When niobium diboride on an AlGaAs2(110) substrate is calculated with DFT-r2SCAN, the interfacial energy is 1.23 J/m2.